With r2SCAN, we obtain for AlGaZnO4 in Imma (temperature: 300) a lattice thermal conductivity along the most conductive direction at 300 K (BTE, r2SCAN) of 25.21 W/mK, a r2SCAN-BTE orientationally averaged lattice thermal conductivity at 300 K in the isotopically pure limit of 24.69 W/mK, a τ_4ph⁻¹/τ_tot⁻¹ for heat-carrying modes (r2SCAN-BTE, T = 300 K) of 2.7 %, a phonon mean free path at 50% cumulative lattice thermal conductivity at 300 K (BTE, r2SCAN) of 132.5 nm, a κ_lat along the a axis at 300 K from the phonon Boltzmann equation in r2SCAN of 23.91 W/mK and a κ_lat,b (300 K, BTE, r2SCAN) of 25.21 W/mK.

Calculations on Mn3Rb2S4 in Ibam (temperature: 300) with r2SCAN+rVV10 (remark: without scattering by spins) yield a lattice thermal conductivity along the most conductive direction at 300 K (BTE, r2SCAN) of 2.21 W/mK, a r2SCAN-BTE orientationally averaged lattice thermal conductivity at 300 K in the isotopically pure limit of 1.88 W/mK, a κ_lat along the a axis at 300 K from the phonon Boltzmann equation in r2SCAN of 2.21 W/mK, a κ_lat,b (300 K, BTE, r2SCAN) of 1.94 W/mK and a c-axis κ_lat at 300 K from first-principles Boltzmann transport (r²SCAN) of 1.47 W/mK.

With r2SCAN, we obtain for Ti2Sc2O7 in C2/m a lattice thermal conductivity along the most conductive direction at 300 K (BTE, r2SCAN) of 7.58 W/mK.

With r2SCAN, we obtain for Cs4MgBi2 in R-3m (temperature: 300) a lattice thermal conductivity along the most conductive direction at 300 K (BTE, r2SCAN) of 0.45 W/mK, a r2SCAN-BTE orientationally averaged lattice thermal conductivity at 300 K in the isotopically pure limit of 0.41 W/mK, a τ_4ph⁻¹/τ_tot⁻¹ for heat-carrying modes (r2SCAN-BTE, T = 300 K) of 16.2 %, a phonon mean free path at 50% cumulative lattice thermal conductivity at 300 K (BTE, r2SCAN) of 11.9 nm, a κ_lat along the a axis at 300 K from the phonon Boltzmann equation in r2SCAN of 0.45 W/mK and a κ_lat,b (300 K, BTE, r2SCAN) of 0.45 W/mK.

Calculations on MnGeO4 in Cmmm (temperature: 300, grain: 20) with r2SCAN (remark: without scattering by spins) yield a lattice thermal conductivity along the most conductive direction at 300 K (BTE, r2SCAN) of 65.57 W/mK, a r2SCAN-BTE orientationally averaged lattice thermal conductivity at 300 K in the isotopically pure limit of 46.93 W/mK, a κ_lat along the a axis at 300 K from the phonon Boltzmann equation in r2SCAN of 39.46 W/mK, a κ_lat,b (300 K, BTE, r2SCAN) of 31.13 W/mK and a c-axis κ_lat at 300 K from first-principles Boltzmann transport (r²SCAN) of 65.57 W/mK.

With r2SCAN+rVV10, we obtain for W2Se3S in P3m1 (temperature: 300) a lattice thermal conductivity along the most conductive direction at 300 K (BTE, r2SCAN) of 69.68 W/mK, a r2SCAN-BTE orientationally averaged lattice thermal conductivity at 300 K in the isotopically pure limit of 50.77 W/mK, a τ_4ph⁻¹/τ_tot⁻¹ for heat-carrying modes (r2SCAN-BTE, T = 300 K) of 2.4 %, a phonon mean free path at 50% cumulative lattice thermal conductivity at 300 K (BTE, r2SCAN) of 178.4 nm, a κ_lat along the a axis at 300 K from the phonon Boltzmann equation in r2SCAN of 69.68 W/mK and a κ_lat,b (300 K, BTE, r2SCAN) of 69.68 W/mK.

With r2SCAN, we obtain for GaZn2O2N in Cmc21 (temperature: 300) a lattice thermal conductivity along the most conductive direction at 300 K (BTE, r2SCAN) of 40.92 W/mK, a r2SCAN-BTE orientationally averaged lattice thermal conductivity at 300 K in the isotopically pure limit of 37.40 W/mK, a τ_4ph⁻¹/τ_tot⁻¹ for heat-carrying modes (r2SCAN-BTE, T = 300 K) of 8.3 %, a phonon mean free path at 50% cumulative lattice thermal conductivity at 300 K (BTE, r2SCAN) of 156.0 nm, a κ_lat along the a axis at 300 K from the phonon Boltzmann equation in r2SCAN of 40.92 W/mK and a κ_lat,b (300 K, BTE, r2SCAN) of 24.88 W/mK.

Calculations on In2SiO5 in Pnnm with r2SCAN yield a lattice thermal conductivity along the most conductive direction at 300 K (BTE, r2SCAN) of 7.40 W/mK.

Calculations on chalcopyrite zinc silicon nitride (temperature: 300) with r2SCAN yield a lattice thermal conductivity along the most conductive direction at 300 K (BTE, r2SCAN) of 57.88 W/mK, a r2SCAN-BTE orientationally averaged lattice thermal conductivity at 300 K in the isotopically pure limit of 56.70 W/mK, a τ_4ph⁻¹/τ_tot⁻¹ for heat-carrying modes (r2SCAN-BTE, T = 300 K) of 3.6 %, a phonon mean free path at 50% cumulative lattice thermal conductivity at 300 K (BTE, r2SCAN) of 636.2 nm, a κ_lat along the a axis at 300 K from the phonon Boltzmann equation in r2SCAN of 52.30 W/mK and a κ_lat,b (300 K, BTE, r2SCAN) of 52.30 W/mK.

With r2SCAN+rVV10, we obtain for SnPtS4 in R-3m (temperature: 300) a lattice thermal conductivity along the most conductive direction at 300 K (BTE, r2SCAN) of 57.77 W/mK, a r2SCAN-BTE orientationally averaged lattice thermal conductivity at 300 K in the isotopically pure limit of 40.07 W/mK, a τ_4ph⁻¹/τ_tot⁻¹ for heat-carrying modes (r2SCAN-BTE, T = 300 K) of 6.0 %, a phonon mean free path at 50% cumulative lattice thermal conductivity at 300 K (BTE, r2SCAN) of 161.4 nm, a κ_lat along the a axis at 300 K from the phonon Boltzmann equation in r2SCAN of 57.77 W/mK and a κ_lat,b (300 K, BTE, r2SCAN) of 57.77 W/mK.

Calculations on ThCrLu2O8 in P-42m (temperature: 300) with r2SCAN yield a lattice thermal conductivity along the most conductive direction at 300 K (BTE, r2SCAN) of 6.61 W/mK, a r2SCAN-BTE orientationally averaged lattice thermal conductivity at 300 K in the isotopically pure limit of 5.27 W/mK, a τ_4ph⁻¹/τ_tot⁻¹ for heat-carrying modes (r2SCAN-BTE, T = 300 K) of 11.1 %, a phonon mean free path at 50% cumulative lattice thermal conductivity at 300 K (BTE, r2SCAN) of 24.8 nm, a κ_lat along the a axis at 300 K from the phonon Boltzmann equation in r2SCAN of 6.61 W/mK and a κ_lat,b (300 K, BTE, r2SCAN) of 6.61 W/mK.

With r2SCAN, we obtain for La3Au3BiSb3 in R3c (temperature: 300) a lattice thermal conductivity along the most conductive direction at 300 K (BTE, r2SCAN) of 1.53 W/mK, a r2SCAN-BTE orientationally averaged lattice thermal conductivity at 300 K in the isotopically pure limit of 1.45 W/mK, a τ_4ph⁻¹/τ_tot⁻¹ for heat-carrying modes (r2SCAN-BTE, T = 300 K) of 5.2 %, a phonon mean free path at 50% cumulative lattice thermal conductivity at 300 K (BTE, r2SCAN) of 60.1 nm, a κ_lat along the a axis at 300 K from the phonon Boltzmann equation in r2SCAN of 1.40 W/mK and a κ_lat,b (300 K, BTE, r2SCAN) of 1.40 W/mK.